Compound, Space group, Case, Theory, Remark, Result
Rh_3 supported on the 0.5 ML (2×1) phase of O chemisorbed in the threefold hollows of W(110), -, "most stable isomer identified, with any surface reaction", r2SCAN+rVV10, "this method missed its lab check; it reacts with the surface, and a lower structure may well be missing", energy per atom to break the cluster up completely into isolated adatoms on the surface 0.56 eV; E_form per atom (vs. bulk metal) 0.10 eV; E_b/n relative to isolated gas-phase atoms (positive = bound) 5.69 eV
aqueous-phase oxidation of GeH(SiH₃)F-SiH₃ (a model cluster for SiGe) with H₂O₂ at the Ge-Si bond, -, "stepwise oxidative pathway, 1 M etchant, 3 added explicit waters", ωB97M-V/SMD//B3LYP-D4, this method missed its lab check; ωB97M-V's barriers for Ge and SiGe are far above those from measured etch rates, in vacuo electronic energy contribution to the free energy of activation at 25 °C 13.0 kJ mol⁻¹; continuum solvation contribution to the Gibbs energy of activation at 25 °C 31.0 kJ mol⁻¹; ZPE part of the Gibbs barrier (25 °C) 1.7 kJ mol⁻¹; finite-temperature enthalpy correction to the Gibbs free energy barrier (without ZPVE) at 25 °C -1.9 kJ mol⁻¹; entropy term (-TΔS) of the free energy barrier at 25 °C 55.8 kJ mol⁻¹
aqueous cleavage of the B-N bond of B(NH2)(OH)-NHB(NH2)2 (a cluster model of boron nitride) by OH⁻, -, "3 additional explicit water molecules, 1 M etchant, associative mechanism", LC-ωPBE-D3(BJ)/SMD//B3LYP-D4, this method missed its lab check, "relative Gibbs energy of the post-reaction complex (25 °C, separated reactants as zero) -7.8 kJ mol⁻¹"
copper, "Fm3̄m, No. 225", "W_Cu–Cl_Cu defect pair, 108-site supercell, 3.96 Å apart, on lattice sites 3.57 Å apart, sharing no host neighbours", r²SCAN, -, minimum Cl-Cu distance 2.41 Å; offset Δr(Cl) from the lattice site 0.36 Å
one He atom on free-standing monolayer h-BN with a single B vacancy, -, at the transition state for passing through, r2SCAN+rVV10, -, strain energy of the sheet 0.65 eV; total magnetic moment 1 μB; size of the largest atomic moment that opposes the main one (in its PAW sphere) 0.65 μB; size of the largest atomic moment (in its PAW sphere) 0.66 μB
"O/GaN(101̄0) (atomic adsorption, surface precovered with one NH₂ per top Ga and one H per top N)", -, "coverage 1.01 per nm², reacted: NOH2 (with NH2 from the surface, on Ga)", rev-vdW-DF2//r2SCAN+rVV10, not checked against measurements; other products may be lower, "reaction energy for chemisorption from the gas, with reaction at the surface (negative = exothermic) -3.62 eV"
amorphous Al₂O₃ with 7.2 OH/nm², -, "reaction O-[C3H7Cl2Si]* + MoO2Cl2 → O-MoOCl2(O[C3H7Cl2Si])* at a full inhibitor layer of trichloro(propyl)silane (bound by Si(nPr)Cl3 + H* → SiC3H7Cl2* + HCl; 2.7 per nm²), less one molecule per cell,, lateral cell area: 1.11 nm²", rev-vdW-DF2//r2SCAN+rVV10, "not checked against measurements; from a constrained structure, not a true saddle; one patch of a glass that a learned potential made; the slab has a lower form", E_TS relative to the separated reactants 0.05 eV; activation energy E_a referenced to the adsorbed state 0.97 eV
low-density a-InGaZnO₄ (ρ = 5.24 g/cm³), -, "O atom (neighbours Ga at 2.02 Å (which has 5 O), Ga at 2.08 Å (4 O), In at 2.14 Å (4 O), In at 2.24 Å (5 O)), no defects, quench #3, broadening = 1 eV, energy calibrated to expt. ZnO peak", r2SCAN with half a core hole, such values missed their lab check; a learned potential made the glass, energy position of peak 5 of 5 in the O K-edge X-ray absorption near-edge structure 544.9 eV
aqueous oxidation of the Si-B bond of SiH2(OH)-BH3⁻ (a cluster model of boron-doped silicon) by peracetic acid, -, "3 extra explicit waters, c(etchant) = 1 mol/L, oxidation in one step", ωB97M-V/C-PCM//B3LYP-D4, this method missed its lab check; the change with temperature is unreliable, common logarithm of the transition-state theory (TST) rate per bond per second in 1 molar etchant at 80 °C -3.9
diamond-cubic germanium, -, "vanadium hopping between interstitial positions, path: the lowest for long-range travel, charge +2", PBEsol, -, E_m 0.78 eV
wurtzite AlN containing 16.7 at.% lanthanum relative to total cations, -, "(0001)-oriented film at +2% biaxial strain, single Al₄₀La₈N₄₈ special quasirandom structure, monodomain", LDA, the same calculation in r2SCAN+rVV10 missed its lab check, "clamped-film piezoelectric coefficient d33,f along the film normal 6.48 pm/V"
surface-bound CHC on the (111) facet of rhodium, -, simulation cell of 1.01 nm² in the surface plane, rev-vdW-DF2, -, "φ (coverage 1.0 nm⁻²) 5.21 eV; adsorbate Bader charge, averaged over the adlayer, at 1.0 adsorbates/nm² -0.52 e; φ (coverage 2.0 nm⁻²) 5.00 eV; adsorbate Bader charge, averaged over the adlayer, at 2.0 adsorbates/nm² -0.52 e; φ (coverage 3.0 nm⁻²) 4.79 eV; adsorbate Bader charge, averaged over the adlayer, at 3.0 adsorbates/nm² -0.52 e"
hydroxylated m-ZrO₂(1̄11) at a bridging OH coverage of 4.5 nm⁻², -, "B atom (in B2H6; bonded to 4 H, and to Zr of the surface) of reacted B2H6 (rearranged), adsorbed at a surface density of 0.75 × 10¹⁴ per cm²", PBEsol ΔSCF on r2SCAN+rVV10 geometries, "its lab check passed, but had no case like this; other products may be lower", "B 1s binding energy (referenced to the vacuum level of the adsorbate-free surface, calibrated to one measured line) 193.58 eV"
surface reaction CH₃C(CH₃)NH_ads → CH₃C(CH₃)N_ads + H_ads on single-crystal Mo(321), -, -, rev-vdW-DF2, not checked against measurements, "reaction energy relative to isolated adsorbed species, without coadsorbate interactions -0.74 eV"
amorphous GaZnO_x (Ga/Zn = 1/1), -, "O atom (bonded to 2 Ga and 1 Zn at 1.87 to 1.92 Å), melt-quench model no. 2, without defects", LAK on r2SCAN geometries, such values missed their lab check; a learned potential made the glass, C_Q(¹⁷O) 4.22 MHz
gas-phase dissociative electron attachment e⁻ + HfBr(NMe2)2 → HfBr(NMe2)⁻ + NMe2, -, -, PBE0-D3(BJ)//ωB97X-D3(BJ), not checked against measurements, thermodynamic threshold (T = 0 K) 3.25 eV
"In-Ga-Zn oxide (amorphous, 5:1:6 metal atomic ratio)", -, "O atom (bonded to 4 Zn; 3.38 Å from the defect) at interstitial H (charge -1; as a hydroxyl; nearest metals Zn at 2.4 Å, Ga at 2.5 Å, Zn at 2.6 Å, In at 2.8 Å and In at 3.0 Å)", LAK on r2SCAN geometries, "such values missed their lab check; a learned potential made the glass; it may ionize in a larger cell; metals trap two of the electrons, and in HSE06 such forms are almost never as stable as charge +1", C_Q(¹⁷O) -1.62 MHz
dissociation of an isolated SnOBr₂ molecule into SnBr₂ and O⁻ upon capture of a free electron, -, -, PBE0-D3(BJ)//ωB97X-D3(BJ), not checked against measurements, thermodynamic threshold (T = 0 K) 0.91 eV
"hydroxylated α-cristobalite SiO₂(101) (single silanols, 4.9 OH/nm²)", -, "band of the bend of OH bonded to Hf and Zr (mixed with the Hf-O stretch of OH bonded to Hf and Zr; the lower in wavenumber of 2 such; one mode per cell) at the reacting site after the step Hf-O-H* + ZrCl4 → Hf-O-ZrCl3* + HCl (earlier: HfCl4 binds at O-H and loses Cl as HCl, then H2O replaces the grafted group's Cl with OH, releasing HCl (three times)), lateral cell size 1.6 nm²", r2SCAN+rVV10, the product may have lower forms, weight of the assigned motion in the band 65 %
complexation equilibrium [Ru(H₂O)₆]²⁺ + C₃H₃N₂⁻ ⇌ [Ru(C₃H₄N₂)(OH)(H₂O)₄]⁺ + H₂O in water, -, "ligand, in any protonation state: imidazole", DLPNO-CCSD(T)/CBS//B3LYP-D4 plus ωB97M-V/SMD solvation with no outer waters, the same calculation in ωB97M-V/SMD missed its lab check; the method's mean absolute error on like measurements is 9.5 log units, binding constant expressed as log10 K at 25 °C 17.8
hexagonal boron nitride, -, Ca_B, r2SCAN+rVV10 with HSE06 band edges, the host's gap may be too narrow; this method missed its lab check, donor level (+/0) above E_v 1.47 eV; donor ionization energy (+/0) 4.05 eV; acceptor ionization energy (0/-) 2.48 eV; acceptor level (0/-) below E_c 3.03 eV
"AlMe3 adsorbed on a free monolayer of MoS2, with one top S in 16 missing", -, molecularly adsorbed at 0.72 per nm², r2SCAN+rVV10, "not checked against measurements; counts from the monomer, though the vapour can be largely dimers", "energy of adsorption, negative when adsorption is favorable -0.65 eV"
gas-phase cleavage of BCl(NH₂)⁺ into BCl and NH₂ with charge retention on NH₂, -, -, ωB97M-V//ωB97X-D3(BJ), not checked against measurements, energy of dissociation at 0 K 8.41 eV
beta-Si3N4, P63/m, "interstitial B, charge +1", PBEsol, its small supercell probably lowers the symmetry, shortest B–N interatomic distance 1.46 Å; bond-stretching force constant k between B and its nearest N neighbor 19.3 eV/Å²; d(B–N) for the 2nd–3rd nearest N atoms 1.55 Å; B–N stretching force constant for the 2nd to 3rd nearest N atoms 9.0 eV/Å²; shortest B–Si interatomic distance 2.33 Å; bond-stretching force constant k between B and its nearest Si neighbor 6.0 eV/Å²
Sn monomer on bare TiN(100), -, unreacted with the surface, PBEsol, the same calculation in r2SCAN+rVV10 missed its lab check; the program warned about an electronic state, "energy gain on adsorption of an isolated atom, E(slab) + E(free atom) − E(adatom/slab) 3.00 eV"
layered hexagonal (held flat) GaN with Sc on 41.7% of the cation sites, -, "clamped to the wurtzite phase's (0001) plane at +1% biaxial strain, one quasi-random Ga28Sc20N48 cell", PBEsol, not checked against measurements, energy relative to the wurtzite film 187.4 meV per formula unit
sulfur–chromium neutral-atom pair in isolation, -, "lowest electronic state found, relative to the separated-atom limit", scalar-relativistic Hartree-Fock, not checked against measurements, interaction energy ΔE_int at 0.5 Å 811.2 eV; interaction energy ΔE_int at 0.6 Å 480.4 eV; interaction energy ΔE_int at 0.7 Å 296.3 eV; interaction energy ΔE_int at 0.8 Å 179.1 eV; interaction energy ΔE_int at 0.9 Å 109.5 eV; interaction energy ΔE_int at 1 Å 69.05 eV
diamond cubic elemental silicon, "Fd3̄m, No. 227", "(B_Si–In_Si) defect complex, charge -1, spin 1/2, about C3v symmetry, nucleus: Si with 4 Si at 2.36 to 2.39 Å, 3.54 Å from the atom with the most spin, mean of 3 alike", HSE06, the isotropic part lacks core polarization, isotropic HFCC of ²⁹Si -31.9 MHz; ²⁹Si anisotropic hyperfine parameter b (with A∥ = a + 2b) -6.89 MHz
bulk Ga2O3, C2/m, etch reaction 1/2 Ga2O3(s) + 3 Hacnac(g) → Ga(acnac)3(g) + 1.5 H2O(g) (acnac = 4-iminopent-2-en-2-olate), r2SCAN+rVV10, -, overall reaction energy per atom removed 0.40 eV
a regular Si-O bond near the interface of amorphous SiO2 on amorphous InGaZnO4, -, "0.4 Å into the amorphous InGaZnO4 from interface 1, total charge 0, reaction: among the atoms of Si-O + a free H atom, a step that breaks In-O, In-O and Zn-O and forms In-O, Zn-O, Zn-O and O-H", HISS + transition-state theory with a kT/h prefactor, one path at one site in one model; a more direct path may be much lower; not checked against measurements, "common logarithm of the forward rate coefficient in s⁻¹, with zero-point correction, at 125 °C 9.0; common logarithm of the forward rate coefficient in s⁻¹, with zero-point correction, at 400 °C 10.9"
an O dangling bond (backed by two Hf) with F in place of the O near the interface of amorphous HfO2 on monolayer WSe2, -, 1.1 Å into the amorphous HfO2 from interface 1, HSE06+D3(BJ), one site in one model; not checked against measurements, passivation reaction energy (negative if exothermic) exchanging atoms with F2 molecules and O2 molecules (Fermi level at mid-gap of monolayer WSe2) -1.32 eV
SiGe (F-43m) with Ga on 0.926% of the Ge sites (2.2×10²⁰ cm⁻³), -, "ordered alloy, periodic array of neutral dopants, at the undoped r2SCAN lattice, no spin-orbit coupling", r²SCAN, the same calculation in HSE06 missed its lab check, calculated change in the gap between the host-like VBM and CBM on doping -0.023 eV